Computed values

Calculations on the reaction Ca-O + H2O → Ca-OH + H-O of one molecule with one Ca-O bond in amorphous CaMgSi2O6 (at one 2.36 Å bond picked as typical, with the attacked Ca bonded to 6 O, and the leaving O to 1 Si, 1 Mg and 1 Ca at angles of 104° and 129° to the bond) with r²SCAN+rVV10 (remark: this method missed its lab check on reaction energies; a learned potential made the glass; other bonds change too; the search is unsure in glasses with a metal; the attacked bond doesn't fully break) yield a reaction free energy ΔG (T = 25 °C, p = 1 bar for each gas) of 1.20 eV, a reaction free energy ΔG (T = 400 °C, p = 1 bar for each gas) of 1.84 eV and a reaction free energy ΔG (T = 900 °C, p = 1 bar for each gas) of 2.66 eV.
Calculations on the reaction Si-O + NH3 → Si-NH2 + H-O of one molecule with one Si-O bond in porous OSG (SiCOH) network of composition Si₂₇C₁₈O₄₅H₅₄ with three Si atoms for every two methyl groups (a single 1.64 Å bond, picked for its low TS energy, between the attacked Si (bound to 3 O, 1 C) and the leaving O (bound to 2 Si, bond angle 131°)) with r²SCAN+rVV10 (remark: this method missed its lab check on reaction energies; the glass is a bond-switching model) yield a reaction free energy ΔG (T = 25 °C, p = 1 bar for each gas) of 0.82 eV, a reaction free energy ΔG (T = 400 °C, p = 1 bar for each gas) of 1.42 eV and a reaction free energy ΔG (T = 900 °C, p = 1 bar for each gas) of 2.18 eV.
With r²SCAN+rVV10, we obtain for the reaction Si-C + H2O → Si-OH + H-C of one molecule with one Si-C bond in amorphous organosilicate dielectric (SiCOH) with a CH₂ bridge fraction of 0.25 (model composition Si₃₂C₁₆O₄₈H₃₂) (scissile bond of 1.86 Å chosen to give a low-energy transition structure, attacked Si center bearing 3 O and 1 C, departing C bearing 2 H and 2 Si, angled 110°, 110° and 112° from that bond) (remark: this method missed its lab check on reaction energies; the glass is a bond-switching model) a reaction free energy ΔG (T = 25 °C, p = 1 bar for each gas) of -0.39 eV, a reaction free energy ΔG (T = 400 °C, p = 1 bar for each gas) of 0.19 eV and a reaction free energy ΔG (T = 900 °C, p = 1 bar for each gas) of 0.92 eV.
With r²SCAN+rVV10, we obtain for the reaction Si-H + H2S → Si-SH + H2 of one molecule with one Si-H bond in amorphous hydrogenated silicon carbonitride (a-SiCN:H) containing 39 at.% hydrogen (Si₃₆N₂₂C₂₈H₅₄ model) (at one 1.49 Å bond picked as typical, with the attacked Si bonded to H at 1.49, N at 1.74, N at 1.75 and C at 1.88 Å, and the leaving H to 1 Si) (remark: this method missed its lab check on reaction energies; the glass is a bond-switching model) a reaction free energy (25 °C, 1 bar of each gas, by-product in the gas phase) of -0.32 eV, a reaction free energy (400 °C, 1 bar of each gas, by-product in the gas phase) of -0.20 eV and a reaction free energy (900 °C, 1 bar of each gas, by-product in the gas phase) of -0.09 eV.
Calculations on the reaction B-C + HF → B-F + H-C of one molecule with one B-C bond in Si₂₈B₂₄N₅₄C₈H₁₀ model of amorphous SiBCN with 8 at.% hydrogen (for a single 1.59 Å bond selected for its low transition-state energy, attacked B coordinated by 2 N and 1 C, leaving C by 3 B and 1 Si at 99°, 116° and 126° to that bond) with r²SCAN+rVV10 (remark: this method missed its lab check on reaction energies; the glass is a bond-switching model; this glass's gap and easiest reactions may be those of defects) yield a reaction free energy ΔG (T = 25 °C, p = 1 bar for each gas) of -1.47 eV, a reaction free energy ΔG (T = 400 °C, p = 1 bar for each gas) of -0.86 eV and a reaction free energy ΔG (T = 900 °C, p = 1 bar for each gas) of -0.07 eV.
Calculations on the reaction Si-Si + H2 → Si-H + H-Si of one molecule with one Si-Si bond in a-Si:H (10% H, H₁₂Si₁₀₈ cell) (at one 2.43 Å bond picked for a low product, with the attacked Si bonded to 4 Si, and the leaving Si to 4 Si at angles of 62°, 91° and 119° to the bond) with r²SCAN+rVV10 (remark: this method missed its lab check on reaction energies; a learned potential made the glass; some cells of the glass have a lower form) yield a reaction free energy ΔG (T = 25 °C, p = 1 bar for each gas) of -0.84 eV, a reaction free energy ΔG (T = 400 °C, p = 1 bar for each gas) of -0.34 eV and a reaction free energy ΔG (T = 900 °C, p = 1 bar for each gas) of 0.32 eV.
Calculations on the reaction Si-C + NH3 → Si-NH2 + H-C of one molecule with one Si-C bond in hydrogenated amorphous silicon carbide (SiC:H) with 42% H (modelled as Si40C44H60) (at one 1.91 Å bond picked as typical, with the attacked Si bonded to 4 C, and the leaving C to 1 H and 3 Si at angles of 107°, 111° and 115° to the bond) with r²SCAN+rVV10 (remark: this method missed its lab check on reaction energies; the glass is a bond-switching model; other bonds change too) yield a reaction free energy ΔG (T = 25 °C, p = 1 bar for each gas) of 3.11 eV, a reaction free energy ΔG (T = 400 °C, p = 1 bar for each gas) of 3.80 eV and a reaction free energy ΔG (T = 900 °C, p = 1 bar for each gas) of 4.68 eV.
Calculations on the reaction Ta-N + H2O → Ta-OH + H-N of one molecule with one Ta-N bond in Ta₃N₅ glass (scission of a representative 1.91 Å bond, with 4 N around the attacked tantalum and 3 Ta around the leaving nitrogen, whose other bonds lie 109° and 133° from it) with r²SCAN+rVV10 (remark: this method missed its lab check on reaction energies; a learned potential made the glass; other bonds change too; the search is unsure in glasses with a metal; the molecule splits at another bond first; the attacked bond doesn't fully break) yield a reaction free energy ΔG (T = 25 °C, p = 1 bar for each gas) of -0.84 eV, a reaction free energy ΔG (T = 400 °C, p = 1 bar for each gas) of -0.18 eV and a reaction free energy ΔG (T = 900 °C, p = 1 bar for each gas) of 0.68 eV.
With r²SCAN+rVV10, we obtain for the reaction Si-OH + NH3 → Si-NH2 + H2O of one molecule with one Si-OH bond in non-crystalline SiO₂ with 1 mol of OH per 6 mol of Si (simulation cell Si₃₆O₇₅H₆) (scissile bond 1.61 Å, one site picked for a low-lying TS, Si reaction center bound to 4 O, departing O bound to 1 H and 1 Si at 125° from the scissile bond) (remark: this method missed its lab check on reaction energies; the glass is a bond-switching model) a reaction free energy (25 °C, 1 bar of each gas, by-product in the gas phase) of 0.52 eV, a reaction free energy (400 °C, 1 bar of each gas, by-product in the gas phase) of 0.47 eV and a reaction free energy (900 °C, 1 bar of each gas, by-product in the gas phase) of 0.38 eV.
Calculations on the reaction Si-CH3 + HCl → Si-Cl + CH4 of one molecule with one Si-CH3 bond in organosilicate glass (SiCOH) with one methyl group to each Si (modelled as Si22C22O33H66) (at one 1.85 Å bond picked for a low product, with the attacked Si bonded to 2 O and 2 C, and the leaving C to 3 H and 1 Si at angles of 110°, 111° and 112° to the bond) with r²SCAN+rVV10 (remark: this method missed its lab check on reaction energies; the glass is a bond-switching model) yield a reaction free energy (25 °C, 1 bar of each gas, by-product in the gas phase) of -1.15 eV, a reaction free energy (400 °C, 1 bar of each gas, by-product in the gas phase) of -1.10 eV and a reaction free energy (900 °C, 1 bar of each gas, by-product in the gas phase) of -1.02 eV.
With r²SCAN+rVV10, we obtain for the reaction Al-O + HF → Al-F + H-O of one molecule with one Al-O bond in HfAl₂O₅ glass (scission of a representative 1.74 Å bond, with 4 O around the attacked aluminum and 3 Al around the leaving oxygen, whose other bonds lie 111° and 133° from it) (remark: this method missed its lab check on reaction energies; a learned potential made the glass; other bonds change too; the search is unsure in glasses with a metal; the molecule splits at another bond first; the attacked bond doesn't fully break) a reaction free energy ΔG (T = 25 °C, p = 1 bar for each gas) of 0.21 eV, a reaction free energy ΔG (T = 400 °C, p = 1 bar for each gas) of 0.83 eV and a reaction free energy ΔG (T = 900 °C, p = 1 bar for each gas) of 1.63 eV.
Calculations on the reaction Hf-O + CH3OH → Hf-OCH3 + H-O of one molecule with one Hf-O bond in amorphous HfO2 (at one 1.92 Å bond picked for a low transition state, with the attacked Hf bonded to 7 O, and the leaving O to 2 Hf at an angle of 113° to the bond) with r²SCAN+rVV10 (remark: this method missed its lab check on reaction energies; a learned potential made the glass; other bonds change too; the search is unsure in glasses with a metal; the molecule falls apart with no barrier; the attacked bond doesn't fully break) yield a reaction free energy ΔG (T = 25 °C, p = 1 bar for each gas) of 0.33 eV, a reaction free energy ΔG (T = 400 °C, p = 1 bar for each gas) of 1.10 eV and a reaction free energy ΔG (T = 900 °C, p = 1 bar for each gas) of 2.08 eV.
With r²SCAN+rVV10, we obtain for the reaction P=O + H2O → P(OH)-OH of one molecule with one P=O bond in BPSG with an atomic ratio B:P:Si = 3:2:14 (modeled as Si₂₈B₆P₄O₇₅) (at one 1.45 Å bond picked as typical, with the attacked P bonded to O at 1.45, O at 1.57, O at 1.57 and O at 1.58 Å, and the double bond's O to P at 1.45 Å, the 1st of 2 such) (remark: this method missed its lab check on reaction energies; the glass is a bond-switching model) a reaction free energy ΔG (T = 25 °C, p = 1 bar for each gas) of 0.54 eV, a reaction free energy ΔG (T = 400 °C, p = 1 bar for each gas) of 1.19 eV and a reaction free energy ΔG (T = 900 °C, p = 1 bar for each gas) of 2.03 eV.
With r²SCAN+rVV10, we obtain for the reaction Si-N + HBr → Si-Br + H-N of one molecule with one Si-N bond in Si₄₄N₆₂H₂₆ supercell representing amorphous SiN:H with 20 at% H (scission of a representative 1.74 Å bond, with 4 N around the attacked silicon and 3 Si around the leaving nitrogen, whose other bonds lie 116° and 126° from it) (remark: this method missed its lab check on reaction energies; the glass is a bond-switching model; the molecule splits at another bond first) a reaction free energy ΔG (T = 25 °C, p = 1 bar for each gas) of 1.78 eV, a reaction free energy ΔG (T = 400 °C, p = 1 bar for each gas) of 2.38 eV and a reaction free energy ΔG (T = 900 °C, p = 1 bar for each gas) of 3.15 eV.
With r²SCAN+rVV10, we obtain for the reaction Ti-O + H2O → Ti-OH + H-O of one molecule with one Ti-O bond in SrTiO₃ glass (one typical site, d(Ti–O) = 1.83 Å, ∠Ti–O–X = 90°, 94° and 129° to this bond, attacked Ti coordination 5 O, leaving O coordination 2 Ti + 2 Sr) (remark: this method missed its lab check on reaction energies; a learned potential made the glass; other bonds change too; the search is unsure in glasses with a metal; the attacked bond doesn't fully break) a reaction free energy ΔG (T = 25 °C, p = 1 bar for each gas) of 0.30 eV, a reaction free energy ΔG (T = 400 °C, p = 1 bar for each gas) of 0.94 eV and a reaction free energy ΔG (T = 900 °C, p = 1 bar for each gas) of 1.76 eV.
With r²SCAN+rVV10, we obtain for the reaction Si-N + H2S → Si-SH + H-N of one molecule with one Si-N bond in Si₃N₄ glass (scission of a representative 1.81 Å bond, with 4 N around the attacked silicon and 3 Si around the leaving nitrogen, whose other bonds lie 114° and 125° from it) (remark: this method missed its lab check on reaction energies; a learned potential made the glass; other bonds change too) a reaction free energy ΔG (T = 25 °C, p = 1 bar for each gas) of 4.60 eV, a reaction free energy ΔG (T = 400 °C, p = 1 bar for each gas) of 5.30 eV and a reaction free energy ΔG (T = 900 °C, p = 1 bar for each gas) of 6.19 eV.
Calculations on the reaction B-O + HF → B-F + H-O of one molecule with one B-O bond in borosilicate glass with four B to 15 Si (modelled as Si30B8O72) (at one 1.37 Å bond picked for a low transition state, with the attacked B bonded to 3 O, and the leaving O to 1 B and 1 Si at an angle of 124° to the bond) with r²SCAN+rVV10 (remark: this method missed its lab check on reaction energies; the glass is a bond-switching model) yield a reaction free energy ΔG (T = 25 °C, p = 1 bar for each gas) of -0.29 eV, a reaction free energy ΔG (T = 400 °C, p = 1 bar for each gas) of 0.25 eV and a reaction free energy ΔG (T = 900 °C, p = 1 bar for each gas) of 0.93 eV.
Calculations on the reaction Si-O + H2 → Si-H + H-O of one molecule with one Si-O bond in fluorosilicate glass (SiOF) with 7% F (modelled as Si36F8O68) (at one 1.63 Å bond picked for a low product, with the attacked Si bonded to 4 O, and the leaving O to 2 Si at an angle of 123° to the bond) with r²SCAN+rVV10 (remark: this method missed its lab check on reaction energies; the glass is a bond-switching model) yield a reaction free energy ΔG (T = 25 °C, p = 1 bar for each gas) of 1.29 eV, a reaction free energy ΔG (T = 400 °C, p = 1 bar for each gas) of 1.76 eV and a reaction free energy ΔG (T = 900 °C, p = 1 bar for each gas) of 2.38 eV.
Calculations on the reaction B-N + HF → B-F + H-N of one molecule with one B-N bond in sp²-bonded a-BN (one scissile bond of 1.51 Å chosen for a low-energy product, 3 N around the attacked B, 3 B around the leaving N at 105° and 135° to the scissile bond) with r²SCAN+rVV10 (remark: this method missed its lab check on reaction energies; the glass is a bond-switching model; the molecule splits at another bond first) yield a reaction free energy ΔG (T = 25 °C, p = 1 bar for each gas) of -3.23 eV, a reaction free energy ΔG (T = 400 °C, p = 1 bar for each gas) of -2.66 eV and a reaction free energy ΔG (T = 900 °C, p = 1 bar for each gas) of -1.90 eV.
Calculations on the reaction Si-H + H2O → Si-OH + H2 of one molecule with one Si-H bond in amorphous hydrogenated silicon carbonitride (a-SiCN:H) containing 21 at.% hydrogen (Si₄₆N₃₂C₂₆H₂₈ model) (H bound to 1 Si is displaced from Si with 1 H and 3 N ligands, at a single representative 1.46 Å bond) with r²SCAN+rVV10 (remark: this method missed its lab check on reaction energies; the glass is a bond-switching model; this glass's gap and easiest reactions may be those of defects) yield a reaction free energy (25 °C, 1 bar of each gas, by-product in the gas phase) of -0.83 eV, a reaction free energy (400 °C, 1 bar of each gas, by-product in the gas phase) of -0.69 eV and a reaction free energy (900 °C, 1 bar of each gas, by-product in the gas phase) of -0.54 eV.
Calculations on the reaction Si-O + CH3OH → Si-OCH3 + H-O of one molecule with one Si-O bond in SiO₂ glass (at one Si–O–Si linkage of 143°, 1.62 Å breaking bond selected for a low-energy final state, target Si bonded to 4 O, leaving O to 2 Si) with r²SCAN+rVV10 (remark: this method missed its lab check on reaction energies; a learned potential made the glass) yield a reaction free energy ΔG (T = 25 °C, p = 1 bar for each gas) of -0.47 eV, a reaction free energy ΔG (T = 400 °C, p = 1 bar for each gas) of 0.15 eV and a reaction free energy ΔG (T = 900 °C, p = 1 bar for each gas) of 0.92 eV.
Calculations on the reaction Si-O + HF → Si-F + H-O of one molecule with one Si-O bond in phosphosilicate glass (P/Si molar ratio 0.125, simulated as Si₃₂P₄O₇₄) (for one representative 1.6 Å Si–O bond, attacked Si coordinated by 4 O, leaving O by 2 Si, Si–O–Si angle 156°) with r²SCAN+rVV10 (remark: this method missed its lab check on reaction energies; the glass is a bond-switching model) yield a reaction free energy ΔG (T = 25 °C, p = 1 bar for each gas) of 0.56 eV, a reaction free energy ΔG (T = 400 °C, p = 1 bar for each gas) of 1.12 eV and a reaction free energy ΔG (T = 900 °C, p = 1 bar for each gas) of 1.83 eV.
With r²SCAN+rVV10, we obtain for the reaction Zn-O + H2O → Zn-OH + H-O of one molecule with one Zn-O bond in Zn₂SiO₄ glass (one representative site: d(Zn–O) = 2.07 Å, attacked Zn neighbors 5 O, leaving O neighbors 1 Si + 3 Zn, ∠Zn–O–X = 96°, 117°, 121° from this bond) (remark: this method missed its lab check on reaction energies; a learned potential made the glass; other bonds change too; the search is unsure in glasses with a metal) a reaction free energy ΔG (T = 25 °C, p = 1 bar for each gas) of 0.75 eV, a reaction free energy ΔG (T = 400 °C, p = 1 bar for each gas) of 1.41 eV and a reaction free energy ΔG (T = 900 °C, p = 1 bar for each gas) of 2.25 eV.
Calculations on the reaction Si-CH3 + H2 → Si-H + CH4 of one molecule with one Si-CH3 bond in carbon-doped oxide (SiCOH) with one CH3 for every three Si (amorphous Si₃₀C₁₀O₅₅H₃₀ model) (attack at the Si of one SiO3C1 unit, 1.83 Å bond taken as typical, leaving C attached to 3 H and 1 Si at 110°, 111° and 112° to this bond) with r²SCAN+rVV10 (remark: this method missed its lab check on reaction energies; the glass is a bond-switching model) yield a reaction free energy (25 °C, 1 bar of each gas, by-product in the gas phase) of 0.06 eV, a reaction free energy (400 °C, 1 bar of each gas, by-product in the gas phase) of 0.04 eV and a reaction free energy (900 °C, 1 bar of each gas, by-product in the gas phase) of 0.06 eV.
With r²SCAN+rVV10, we obtain for the reaction Al-N + NH3 → Al-NH2 + H-N of one molecule with one Al-N bond in AlN glass (attack at the Al of one AlN4 unit, on a typical 1.9 Å bond whose leaving N is shared by 4 Al at 112°, 116° and 121° to it) (remark: this method missed its lab check on reaction energies; a learned potential made the glass; other bonds change too; the search is unsure in glasses with a metal; the attacked bond doesn't fully break) a reaction free energy ΔG (T = 25 °C, p = 1 bar for each gas) of 2.40 eV, a reaction free energy ΔG (T = 400 °C, p = 1 bar for each gas) of 3.08 eV and a reaction free energy ΔG (T = 900 °C, p = 1 bar for each gas) of 3.96 eV.
Calculations on the reaction In-O + H2O → In-OH + H-O of one molecule with one In-O bond in InGaZnO₄ glass (at one 2.1 Å bond picked for a low product, with the attacked In bonded to 5 O, and the leaving O to 2 In and 2 Zn at angles of 101°, 119° and 128° to the bond) with r²SCAN+rVV10 (remark: this method missed its lab check on reaction energies; a learned potential made the glass; other bonds change too; the search is unsure in glasses with a metal; the molecule falls apart with no barrier; the attacked bond doesn't fully break) yield a reaction free energy ΔG (T = 25 °C, p = 1 bar for each gas) of -0.20 eV, a reaction free energy ΔG (T = 400 °C, p = 1 bar for each gas) of 0.47 eV and a reaction free energy ΔG (T = 900 °C, p = 1 bar for each gas) of 1.32 eV.
With r²SCAN+rVV10, we obtain for the reaction Si-H + HF → Si-F + H2 of one molecule with one Si-H bond in amorphous Si₅₂N₅₆H₁₆ (a model of Si-rich SiN:H at 13 at.% H concentration) (H bound to 1 Si is displaced from Si with 1 H and 3 N ligands, at a single representative 1.47 Å bond) (remark: this method missed its lab check on reaction energies; the glass is a bond-switching model) a reaction free energy (25 °C, 1 bar of each gas, by-product in the gas phase) of -1.44 eV, a reaction free energy (400 °C, 1 bar of each gas, by-product in the gas phase) of -1.37 eV and a reaction free energy (900 °C, 1 bar of each gas, by-product in the gas phase) of -1.29 eV.
With r²SCAN+rVV10, we obtain for the reaction Al-O + H2O → Al-OH + H-O of one molecule with one Al-O bond in amorphous Al2SiO5 (at one 1.87 Å bond picked as typical, with the attacked Al bonded to 5 O, and the leaving O to 4 Al at angles of 84°, 123° and 138° to the bond) (remark: this method missed its lab check on reaction energies; a learned potential made the glass; other bonds change too; the search is unsure in glasses with a metal) a reaction free energy ΔG (T = 25 °C, p = 1 bar for each gas) of 1.21 eV, a reaction free energy ΔG (T = 400 °C, p = 1 bar for each gas) of 1.88 eV and a reaction free energy ΔG (T = 900 °C, p = 1 bar for each gas) of 2.75 eV.
Calculations on the reaction Si-O + H2O → Si-OH + H-O of one molecule with one Si-O bond in amorphous Hf2Si2O5N2 (at one 1.7 Å bond picked as typical, with the attacked Si bonded to 3 O and 1 N, and the leaving O to 2 Si and 1 Hf at angles of 121° and 127° to the bond) with r²SCAN+rVV10 (remark: this method missed its lab check on reaction energies; a learned potential made the glass; other bonds change too; the search is unsure in glasses with a metal) yield a reaction free energy ΔG (T = 25 °C, p = 1 bar for each gas) of 1.12 eV, a reaction free energy ΔG (T = 400 °C, p = 1 bar for each gas) of 1.77 eV and a reaction free energy ΔG (T = 900 °C, p = 1 bar for each gas) of 2.61 eV.
Calculations on the reaction Si-N + NH3 → Si-NH2 + H-N of one molecule with one Si-N bond in Si₄O₅N₂ glass (scission of a representative 1.71 Å bond, with 4 N around the attacked silicon and 3 Si around the leaving nitrogen, whose other bonds lie 113° and 129° from it) with r²SCAN+rVV10 (remark: this method missed its lab check on reaction energies; a learned potential made the glass; other bonds change too; the attacked bond doesn't fully break) yield a reaction free energy ΔG (T = 25 °C, p = 1 bar for each gas) of 2.72 eV, a reaction free energy ΔG (T = 400 °C, p = 1 bar for each gas) of 3.41 eV and a reaction free energy ΔG (T = 900 °C, p = 1 bar for each gas) of 4.30 eV.
With r²SCAN+rVV10, we obtain for the reaction Si-O + H2O → Si-OH + H-O of one molecule with one Si-O bond in Si₄₀O₄₀N₁₈C₁₀H₁₄ model of amorphous SiOCN with 11 at.% hydrogen (one site selected for low final-state energy, d(Si–O) = 1.67 Å, ∠Si–O–Si = 172°, attacked Si with 3 O and 1 C neighbors, leaving O with 2 Si) (remark: this method missed its lab check on reaction energies; the glass is a bond-switching model) a reaction free energy ΔG (T = 25 °C, p = 1 bar for each gas) of -0.58 eV, a reaction free energy ΔG (T = 400 °C, p = 1 bar for each gas) of 0.06 eV and a reaction free energy ΔG (T = 900 °C, p = 1 bar for each gas) of 0.87 eV.
Calculations on the reaction In-O + HF → In-F + H-O of one molecule with one In-O bond in In₂O₃ glass (scission of a representative 2.14 Å bond, with 6 O around the attacked indium and 3 In around the leaving oxygen, whose other bonds lie 100° and 118° from it) with r²SCAN+rVV10 (remark: this method missed its lab check on reaction energies; a learned potential made the glass; other bonds change too; the search is unsure in glasses with a metal; the molecule falls apart with no barrier; the attacked bond doesn't fully break) yield a reaction free energy ΔG (T = 25 °C, p = 1 bar for each gas) of 0.44 eV, a reaction free energy ΔG (T = 400 °C, p = 1 bar for each gas) of 1.04 eV and a reaction free energy ΔG (T = 900 °C, p = 1 bar for each gas) of 1.82 eV.